DFT results

According to PBEsol at r2SCAN's lattice, the (Vac_{Ga} + N_{As}) complex in zinc blende GaAs [#216] (charge -1, C3v symmetry, local vibrational mode: the 2nd highest of 2) (remark: the ground state's spin is unsure; the cell may be too small) has a harmonic wavenumber (64-site cell, one k-point) of 295 cm-1.
According to TASK, an N vacancy near the interface of Si3N4 on GaN(1-100) (1.6 Å into the GaN from interface 2, at a site bonded to 4 Ga) (remark: one site in one model; a metastable level in HSE06; not converged with the cell's size; the same calculation in HSE06 missed its lab check) has a transition level above valence band of GaN (+3/+2) of 0.43 eV.
According to r2SCAN+rVV10, the etch step CH3Cl(g) → CH3 (on 1 O) + Cl (on 1 Al), with the surface's O-Al and O-Al formed (CH3Cl breaking its C-Cl bond) on bare (0001) surface of α-Al2O3 (1.37 nm² supercell) has a zero-point correction to the activation barrier (from the adsorbed state) of -0.02 eV, a zero-point correction to the transition-state energy (relative to the separated reactants) of 0.03 eV, a zero-point correction to the adsorption energy before reaction of 0.05 eV and a zero-point correction to the reaction energy (from the separated reactants to the product) of 0.09 eV.
At the ωB97M-V//ωB97X-D3(BJ) level, gaseous InBr3(C2H4) (name: tribromo(ethylene)indium) shows a In 5s share of the extra electron's orbital in the fragmented anion of 38 %, a Br 4p share of the extra electron's orbital in the fragmented anion of 37 %, a In 5p share of the extra electron's orbital in the fragmented anion of 19 %, a share of the extra electron's orbital in the fragmented anion that lies outside the free atoms' occupied shells of 6 % and a root-mean-square radius of the extra electron's orbital in the fragmented anion of 2.3 Å.
According to r²SCAN, Ru solute at the Σ13(320)[001] symmetric tilt grain boundary of fcc Cu (substituted for Cu, areal solute concentration 4.34 atoms/nm²) (remark: the functionals differ on the solute's moment) has a magnetic moment of the Ru solute of 1.12 μB.
At the HSE06 level, F on O's site next to W on Hf's site in HfZrO4 [Pc] (polar orthorhombic phase, Hf and Zr in alternate (001) planes, charge 0, spin 3/2, on the O site with 2 Hf and 1 Zr at a mean 2.11 Å, about C1 symmetry, nucleus: F with 1 W at 2.20 Å, 1 Zr at 2.28 Å, 1 Hf at 2.32 Å and 1 O at 2.52 Å, part of the defect, 2.2 Å from the atom with the most spin) shows a net spin on the atom (in its Voronoi cell) of 0.074 electrons and a net p spin on the atom (in its PAW sphere) of 0.009 electrons.
According to HSE06 (partly with r2SCAN force constants) + T-matrix and Boltzmann transport, Ru_{Si} in 4H-SiC (4H polytype, Si(h) site, q = +1, 1 unpaired electron, no phonon-carrier scattering, directionally averaged) (remark: the same calculation in r2SCAN missed its lab check on dopants that give free carriers; the defect's scattering is probably a little low; leaves out scattering by the defect's spin or reorientation; rough, as it's largely extrapolated to long waves; rough, as its electronic state depends on the k-points; the force constants are rough) has a lattice thermal conductivity at 300 K (1e21 defects/cm³) of 62.9 W/(m K).
At the PBEsol level, titanium-doped HfO2, monoclinic P21/c polymorph, 6.25% cation-site doping (film constrained in plane to the (001) net of the polar phase, biaxially strained by 0%, own lowest-energy orientation, alloy modeled by one Hf30Ti2O64 SQS) (remark: not checked against measurements) shows an energy relative to the polar Pca21 film of -57.9 meV per formula unit.
According to r2SCAN with HSE06 band edges, Ti_{i} in ordered Ga0.75Al0.25P [#215] (atomically ordered alloy) (remark: a lower state may be missing; less sure for a partly filled d or f shell; a charge may not be stable) has a transition level above valence band (0/-1) of 2.28 eV and a transition level below conduction band (0/-1) of 0.00 eV.
At the one-shot HSE06 on r2SCAN+rVV10 orbitals and geometries level, a free-standing (01-11) La2O3 slab (hexagonal, P-3m1) comprising 6 cation layers (+2% biaxially strained bare slab, indexed to a 3.9 × 3.9 × 6.1 Å cell) (remark: not checked against measurements) shows a surface energy (mean of both faces, relative to the equally strained crystal) of 0.71 J/m2, an energy relative to the bulk hexagonal (P-3m1) phase without strain of 216.0 meV per cation and an energy of the equally strained crystal that it was cut from relative to the bulk hexagonal (P-3m1) phase without strain of 5.7 meV per cation.
According to PBEsol on HSE06 geometries, Ge on Zr's site next to Sc on Zr's site in monoclinic ZrO2 [P21/c] (charge 0, spin 1/2, about C1 symmetry, nucleus: Sc with 6 O at 2.05 to 2.28 Å, part of the defect, 2.85 Å from the atom with the most spin) (remark: a lower, rearranged state exists) has a net spin on the atom (in its Voronoi cell) of 0.005 electrons.
At the HSE06 level, Cr_{Sn} in rutile SnO2 (charge 0, spin 1, about D2h symmetry, nucleus: Sn with 6 O at 2.05 to 2.11 Å, 3.68 Å from the atom with the most spin, mean of 4 alike) (remark: the isotropic part lacks core polarization) shows a principal ¹¹⁹Sn hyperfine value (smallest in size) of -27.4 MHz, a principal ¹¹⁹Sn hyperfine value (middle in size) of -27.5 MHz and a principal ¹¹⁹Sn hyperfine value (largest in size) of -33.3 MHz.